Simulation summary

rhombohedral ZrTh3Sr4N8 in R-3m, #166; DFT-r2SCAN; basal-plane hole effective mass 0.58 m₀; mh* along c 1.2 m₀